Simulation summary

According to r2SCAN+rVV10, a neutral tellurium vacancy (5-fold site) in Sc4SbTe4 in C2/m (27-atom cell, from the pure elements) (remark: doubtful: it includes the strain energy of another functional's geometry) has a ΔE_f of 4.1 eV. At the DFT-r2SCAN level, a neutral Te-on-S antisite (site 2 of 4) in Cd3Zn3S4Te2 in P3m1 (36-atom cell, from the pure elements) shows a ΔE_f of 0.9 eV. At the rev-vdW-DF2 level, a neutral zinc-on-cadmium antisite defect (site 3 of 4) in Zn2Cd4Se5Te in P3m1 (36-atom cell, from the pure elements) (remark: doubtful: it includes the strain energy of another functional's geometry) shows a ΔE_f of -0.3 eV. At the r2SCAN-L level, a neutral vanadium vacancy in VTi2Hf2N5 in R-3m (40-atom cell, from the pure elements) (remark: doubtful: it includes the strain energy of another functional's geometry) shows a ΔE_f of 1.4 eV. According to PET-MAD-S 1.6 (machine-learned potential), a neutral Ba vacancy in Ba2SrPd9 in C2/m (36-atom cell, from the pure elements) has a ΔE_f of 3.2 eV. According to DFT-HSE06, a neutral hafnium vacancy in Heusler GaCo2Hf (32-atom cell, from the pure elements) (remark: doubtful: it includes the strain energy of another functional's geometry) has a ΔE_f of 3.2 eV. At the DFT-r2SCAN level, a neutral chlorine vacancy in CsSbCl6 in R-3 (32-atom cell, from the pure elements) shows a ΔE_f of 1.5 eV. At the MS-PBEl level, a neutral gallium-on-indium antisite defect in ordered In0.25Ga0.75Sb in P3m1 (32-atom cell, from the pure elements) (remark: doubtful: it includes the strain energy of another functional's geometry) shows a ΔE_f of -0.2 eV. According to DFT (LDA), a neutral antimony-on-aluminum antisite defect in AlInBSb3 in Imm2 (30-atom cell, from the pure elements) (remark: doubtful: it includes the strain energy of another functional's geometry) has a ΔE_f of 1.8 eV. At the MACE-MPA-0 (machine-learned potential) level, a neutral Co vacancy in Ti5Co in P63/mmc (36-atom cell, Ti-rich) (remark: doubtful) shows a ΔE_f of 0.9 eV. At the DFT-r2SCAN level, neutral interstitial oxygen in Sn3Ag2GeTe6 in P-1 (36-atom cell, from the pure elements) shows a ΔE_f of -0.7 eV. According to DFT-r2SCAN, a neutral gallium-on-silver antisite defect in Ga2AgAu4La in R-3m (32-atom cell, from the pure elements) (remark: doubtful) has a ΔE_f of -0.2 eV. According to MACE-MPA-0 (machine-learned potential), a neutral Ca vacancy in CaCuAs in P-6m2 (24-atom cell, from the pure elements) has a ΔE_f of 3.1 eV. At the DFT (LDA) level, neutral interstitial carbon in Ga8Cu4Y in C2/m (26-atom cell, from the pure elements) (remark: doubtful: it includes the strain energy of another functional's geometry) shows a ΔE_f of 2.3 eV. At the DFT-r2SCAN level, a neutral nickel vacancy (13-fold site) in Ni6BSi2 in P31m (27-atom cell, from the pure elements) shows a ΔE_f of 1.0 eV. According to DFT-HSE06, a neutral titanium vacancy in TiCsTe2 in C2/c (32-atom cell, from the pure elements) (remark: doubtful: it includes the strain energy of another functional's geometry) has a ΔE_f of 3.0 eV.